compound  symmetry  method  result
cubic ordered In0.75Al0.25Sb  P-43m  r2SCAN+rVV10  lowest optical phonon frequency at Γ 39 cm⁻¹; highest zone-centre phonon wavenumber with the longitudinal-optical (LO) correction 301 cm⁻¹
orthorhombic K4GeSe4  Pnma  r2SCAN+rVV10  lowest optical phonon frequency at Γ -7 cm⁻¹; highest zone-centre phonon wavenumber with the longitudinal-optical (LO) correction 290 cm⁻¹; inverse effective dielectric constant (1/ε_∞ − 1/ε_0) 0.1293
NbV2O6  P1  r2SCAN+U  lowest optical phonon frequency at Γ 176 cm⁻¹
langasite-type Fe3Sr3SbSi2O14  -  r2SCAN+U  lowest optical phonon frequency at Γ 39 cm⁻¹
delta-gallium monoselenide  -  r2SCAN+D4  lowest optical phonon frequency at Γ 12 cm⁻¹; highest zone-centre phonon wavenumber with the longitudinal-optical (LO) correction 310 cm⁻¹; maximum principal static relative permittivity 10.29
hexagonal GaScO3  P63cm  r2SCAN+rVV10  lowest optical phonon frequency at Γ 115 cm⁻¹; highest zone-centre phonon wavenumber with the longitudinal-optical (LO) correction 741 cm⁻¹
monoclinic AlNiTeO6  Pc  r2SCAN+U  lowest optical phonon frequency at Γ 139 cm⁻¹
Sr2CuTeO6  I4/m  r2SCAN+U  lowest optical phonon frequency at Γ 91 cm⁻¹
orthorhombic Mn2Sr2O5  Pbam  r2SCAN  lowest optical phonon frequency at Γ 86 cm⁻¹
tetragonal strontium gallium tantalate  I4/m  r2SCAN  lowest optical phonon frequency at Γ 19 cm⁻¹; maximum phonon frequency ω_max at the Gamma point (no NAC) 854 cm⁻¹
orthorhombic Pd3Hf2P3  Pnma  PBEsol  lowest optical phonon frequency at Γ 37 cm⁻¹; maximum phonon frequency ω_max at the Gamma point (no NAC) 435 cm⁻¹; phonon ω_rms 215.1 cm⁻¹